Computed values

1. GaSc4N5 (I4/m): DFT (PBEsol) static dielectric constant 65.9
2. InGaAsSb (Pmm2), under biaxial strain of +1.2% in the (100) plane: DFT (PBEsol) volume 28.9 Å³ per atom
3. Al₄NPAs₂ (Pmm2): PBE+D3(BJ) volume 19.9 Å³ per atom
4. MnCoNi₆ (P4/mmm), uniaxial strain ∥ [001]: +3%: DFT (PBE) lattice constant a 3.509 Å, lattice constant c 7.326 Å, density 8.579 g/cm³, mean distance to the nearest neighbour 2.481 Å, shortest distance from Ni to its first shell of neighbours 2.481 Å, longest distance from Ni to its first shell of neighbours 2.568 Å
5. In₂Ga₂AlAs₅ (C2): PBEsol+D3(BJ) (remark: doubtful: it includes the strain energy of another functional's geometry) energy relative to the Imm2 order with 40% unlike pairs -1.311 meV/atom
6. SbNbBi₂I₂ (P6̄m2): LAK calculated band gap 0.00 eV
7. Nb2MoReSeS7, sheet, +3% biaxial strain in its plane: DFT (PBEsol) mean distance to the nearest neighbour 2.429 Å, height between the outermost atoms 3.254 Å, shortest distance from Re to its first shell of neighbours 2.368 Å, longest distance from Re to its first shell of neighbours 2.496 Å
8. PbFeMoO₅ (P1̄): PBE+U largest spin moment on one atom 3.710 μB
9. Pb₂Sn₄S₃Se₃ (P2/m), under biaxial strain of +0.8% in the (001) plane: DFT (PBEsol) volume 25.9 Å³ per atom
10. ordered Ge₀.₂₅Si₀.₇₅O₂ (Cmmm): DFT (PBE) mean electron effective mass 0.42 electron masses
11. Ba₂ZrSnO₆ (Fm3̄m): DFT (r2SCAN) volume 14.5 Å³ per atom
12. ordered Mg₀.₅Zn₀.₅O (P4̄m2), +3% [100]/[001] shear strain: DFT (PBE) static dielectric constant 7.8